Formula  Symmetry  Functional  Density of states within about 0.4 eV of the Fermi energy [states/eV per atom]
Lu2SbAs  R-3m  revTPSS  0.169
tetragonal PtTi2  I4/mmm, tetragonal  HSE06  0.443
orthorhombic PbTi2  Cmcm, orthorhombic  LAK  1.044
orthorhombic ordered Hf0.5Zr0.5WSi  Fmm2, orthorhombic  PBEsol  0.670